DFT results

Mg2AsI (space group P3m1), (11-20) surface, 4.1 Å film by HSE06@PBE => E_vac − E_CBM 3.4 eV
ZrMoN2 (space group P-6m2, hexagonal), (11-20) surface, 4.5 Å slab by r2SCAN meta-GGA => E_vac − E_CBM 3.4 eV
2H-aluminium nitride, (10-10) surface, 10.8 Å slab by GGA-PBE => E_vac − E_CBM 2.9 eV; vs expt.: AlN (P63mc): electron affinity 1.9 eV
GaAlAs2, film, in (11-20) orientation,, film thickness ~8 Å, {110}-oriented with respect to the parent cubic axes by HSE06@PBE => E_vac − E_CBM 3.9 eV